r²SCAN on HSE06 geometries gives C incorporated on the O sublattice paired with Sr incorporated on the Zr sublattice in monoclinic zirconia [No. 14] (charge +1, spin 1/2, on the O site with 3 Zr at a mean 2.09 Å, about C1 symmetry, nucleus: Zr with 6 O at 2.00 to 2.30 Å and 1 C at 2.43 Å, 2.43 Å from the atom with the most spin) (remark: this charge is never the stable one; the isotropic part is numerically unsure by about 3 MHz; the isotropic part lacks core polarization; in a test radical the isotropic part was over 25% off the all-electron value) an isotropic component of the ⁹¹Zr hyperfine tensor of -23.9 MHz.
DFT (r2SCAN) predicts that Al incorporated on the Ga sublattice paired with the O self-interstitial in β-gallium oxide [No. 12] (charge 0, at a 6-fold site of Ga and a 3-fold site of O, C1 symmetry, local vibrational mode: the only one, mainly a stretch of O-O) (remark: its lab check passed, but had no case like this) has a harmonic vibrational wavenumber of 1008 cm⁻¹, a harmonic frequency calculated in the 80-atom host supercell with one k-point of 1007 cm⁻¹, an ω_harm (¹⁶O→¹⁸O at defect O) of 981 cm⁻¹ and a harmonic wavenumber after ¹⁶O → ¹⁸O isotope substitution at an O site 1.45 Å from the defect O atom of 979 cm⁻¹.
HISS gives interstitial O in amorphous In-Ga-Zn-O with an In:Ga:Zn atomic ratio of 5:1:6 (at a site where it rests at charge 0 as a peroxide ion, with O bonded to Zn at 1.97 Å, Zn at 1.99 Å, and O bonded to In at 2.15 Å, In at 2.24 Å, Fermi level at the conduction band minimum, against ½O2) (remark: a learned potential made the glass; not checked against measurements, and a related check on crystals missed; one site in one model; includes a lasting rearrangement of the glass) an energy of formation for charge state -2 of -1.34 eV.
DFT (r2SCAN) predicts that a Ga atom (bonded to 5 O at 1.87 to 1.95 Å) in amorphous InGaZnO_x (In/Ga/Zn molar ratio 1/4/1) (defect-free, quenched sample 4) (remark: such values missed their lab check; a learned potential made the glass) has a ⁷¹Ga QCC (C_Q) of 23.3 MHz and an electric field gradient asymmetry parameter of 0.27.
HSE06+rVV10 on r²SCAN+rVV10 geometries gives V adatom on freestanding 1H-MoS2 (monolayer) with one Mo atom substituted by Nb (remark: the same calculation in r2SCAN+rVV10 missed its lab check) a binding energy at the most stable site, relative to the free atom (positive = bound) of 3.76 eV, an ETS (through-sheet penetration, free atom = 0) of 0.41 eV, an energy of the most strongly bound site measured from the adatom state on the pristine sheet of -1.75 eV and an energy of the penetration transition state referenced to the adatom on the pristine sheet of 2.42 eV.
r²SCAN+rVV10 predicts that the etch step (*Si)2(*SiH)Si• + NF3(g) → (*Si)2(*SiH)SiF + NF2(g) (the dangling bond taking F from NF3) on hydrogen-passivated Si(100)-2×1 surface with one hydrogen atom on each dimer atom (1.18 nm² cell) has a transition-state shift in the cell's outward dipole moment, referenced to the surface before the step of 0.00 e Å, a net charge on the reacting Si atom at the transition state from Hirshfeld population analysis of 0.04 e, a net charge on the reacting N atom at the transition state from Hirshfeld population analysis of 0.21 e, a net charge on the reacting F atom at the transition state from Hirshfeld population analysis of -0.13 e and a change in perpendicular dipole moment per cell from the starting surface to the end of the step (positive towards the vacuum, any evolved gas removed) of -0.12 e Å.
B3LYP-D4/C-PCM with no outer waters predicts that [Ag(C3H2O4)2]³⁻ dissolved in water (linear, singlet, ligand bound by 2 carboxyl O; ligand, in any protonation state: malonate) has a zero-point energy correction of 277.0 kJ/mol and a silver coordination number (CN) of 2.
r²SCAN on r²SCAN+rVV10 geometries predicts that an isolated slab with 6 metal-atom layers built from bulk P21/c Hf0.5Zr0.5O2 in the (-111) orientation (Hf and Zr in alternate planes, 2×1 cell, bare, doped with 2 Y for Hf and 1 O vacancy per 88 Å² cell, dopants in the outermost cation layer) (remark: not checked against measurements) has a dopant solution energy (bixbyite Y2O3 consumed, monoclinic HfO2 formed) of -0.383 eV per Y and a ΔE_vac(doped) − ΔE_vac(undoped) with ΔE_vac taken as dopant-side face minus far face of -0.53 eV.
HSE06-D3(BJ)//r²SCAN+rVV10 gives the reaction C2H5* + H* → C2H6(g) (recombinative desorption) at two bonded surface atoms (Al-C2H5 and N-H) on otherwise pristine AlN(11-20) surface (1.07 nm² cell) (remark: its k-points omit Γ, so the gap may be too wide) a post-reaction slab LUMO (vs. vacuum, any volatile product removed) of -1.80 eV.
DFT (r2SCAN) gives amorphous indium tin oxide (In:Sn = 9:1 in atomic ratio) with interstitial hydrogen (charge +1, as a hydroxyl whose O is bonded to In at 2.11 Å, Sn at 2.34 Å, In at 2.35 Å, with the next O 1.4 Å from H) (remark: a learned potential made the glass; this method's wavenumbers just missed their lab check) a ν_O-H (harmonic) of 2121 cm⁻¹, a bond length d(O-H) of 1.048 Å and a Bader charge of H of 0.62 e.
PBEsol ΔSCF on r²SCAN geometries predicts that Cl incorporated on the O sublattice paired with Cl incorporated on the O sublattice in cuprite (cuprous oxide) (charge -2, atom: Cl with 6 Cu at 2.35 to 2.88 Å and 1 O at 2.86 Å, part of the defect) (remark: such values missed their lab check, which had only other elements) has a Cl 2p core-level binding energy shift relative to substitutional Cl on the O site in charge state +1 of -4.21 eV.
r²SCAN+rVV10 on rev-vdW-DF2 geometries gives an ordered monolayer of the sulfonic acid C4H10O3S (R-SO3H → RSO3* + ½ H2, R = butyl) on bare Pt(111) substrate (5 molecules per nm², 1 per cell) (remark: not checked against measurements) a substrate workfunction (WF) before SAM deposition of 5.84 eV.
r²SCAN+rVV10 gives an F atom (bonded to B; one of 2 alike) of intact adsorbed BF3 on monoclinic HfO2 (-111) surface after fluorination (18.3 × 10¹⁴ F atoms/cm²) (coverage 0.76 per nm²) (remark: the surface is metastable, as it has a lower form; a bond of the surface opens) a F–B bond length of 1.32 Å and a vertical position with respect to the top non-H surface atom prior to adsorption of 1.3 Å.
ωB97M-V//ωB97X-D3(BJ) predicts that gaseous Co(CO)(NO)(PMe3) (name: carbonyl(nitrosyl)(trimethylphosphine)cobalt) (remark: spin-contaminated) has a Co 3d AO contribution to the ionized MO (vertical ionization) of 86 % and an rms radius of the hole orbital for vertical ionization of 1.1 Å.
HSE06 (relaxed in HSE06) predicts that interstitial H in amorphous In-W-Zn oxide (In:W:Zn = 3:1:2) (remark: a learned potential made the glass; the activation energy is too high, to judge by measurements on In-Ga-Zn oxides) has a sample-to-sample standard deviation of the long-range migration barrier out of the deepest site, charge state +1 of 0.16 eV.
r²SCAN+rVV10//rev-vdW-DF2 predicts that the elementary step H2O2* → OOH* + H* on O-covered Mo(110) with 10.7 preadsorbed O atoms per nm² (1.12 nm² cell) (remark: not checked against measurements; an adsorbed state may be short-lived; the layer rearranges into a lower form than its reference; a bond is so stretched that an adsorbate may be little more than its pieces; a pose with a barely broken bond is lower; includes a transfer of charge that depends on the cell, and is probably overstated; the layer has a lower arrangement that the search missed) has a ΔE of reaction with adsorbates at infinite separation of -1.16 eV.
r²SCAN-D4/SMD//B3LYP-D4 with no outer waters predicts that the aqueous equilibrium [TaO(OH)3(H2O)2] + C9H7NO ⇌ [Ta(C9H6NO)(OH)4] + 2 H2O (ligand, in any protonation state: 8-hydroxyquinolinate) (remark: not checked against measurements, and ωB97M-V/SMD's mean absolute error on binding constants is 9.3 log units) has a log K at 25 °C of 8.8.
DFT (r2SCAN) gives a Ga atom (bonded to 5 O at 1.90 to 2.03 Å) in amorphous InGaZnO_x (In/Ga/Zn molar ratio 1/2/1) (defect-free, quenched sample 8) (remark: such values missed their lab check; a learned potential made the glass) a ⁷¹Ga QCC (C_Q) of 5.5 MHz and an electric field gradient asymmetry parameter of 0.82.
PBEsol on rescaled r²SCAN geometries gives N trapped at a vacancy of W in WC [P-6m2] (N next to 5 W and 1 C, host C displaced off the lattice sites, including the vacancy's formation, N taken from NH3 with release of H2, removed W referred to the pure element) (remark: not checked against measurements) a solution energy without ZPE correction of 7.06 eV and an energy of solution corrected for zero-point vibrations using r2SCAN frequencies of 6.66 eV.
hybrid DFT (HSE06) predicts that B on N's site next to N on B's site in h-BN [P63/mmc] (at the measured lattice, charge +1, spin 1/2, about Cs symmetry, nucleus: N with 3 B at 1.44 to 1.50 Å, 2.65 Å from the atom with the most spin) has an atomic p spin population ρp (PAW sphere) of 0.034 electrons.
LAK on r²SCAN geometries gives an O atom (bonded to 3 Ga; 2.78 Å from the defect) at interstitial H (charge -1; as H on metal; nearest metals Zn at 1.7 Å, Ga at 1.7 Å, Ga at 2.8 Å, Ga at 3.0 Å and Ga at 3.4 Å) in amorphous Ga-Zn oxide (Ga:Zn = 2:1) (remark: such values missed their lab check; a learned potential made the glass; usually not the lowest form at this charge) a ¹⁷O quadrupolar coupling constant C_Q of 5.62 MHz.
r²SCAN+rVV10 with HSE06 band edges gives Au incorporated on the Ge sublattice in orthorhombic germanium selenide (with the pure elements as reservoirs) (remark: not checked against measurements) a ΔHf (EF = E_VBM + Eg/2) of 0.85 eV and a favoured charge state with the Fermi energy at the middle of the band gap of -1 e.
hybrid DFT (HSE06) predicts that W on Si's site in 3C-SiC [F-43m] (3C polytype, charge 0, spin 1, about Td symmetry, nucleus: Si with 4 C at 1.88 to 1.89 Å, 6.18 Å from the atom with the most spin, mean of 12 alike) (remark: the isotropic part lacks core polarization) has a weakest principal silicon-29 hyperfine coupling of -1.15 MHz, an intermediate-magnitude principal value of the ²⁹Si hyperfine tensor of -1.16 MHz and a ²⁹Si principal hyperfine coupling constant of largest magnitude of -1.40 MHz.
DFT (r2SCAN) predicts that cadmium sulfide [No. 186] (wurtzite structure, in shear on (0001) along [1-100], other stresses relaxed) has a stiffness of the softest long-wavelength acoustic mode at a shear strain of 24.5% of 3.2 GPa.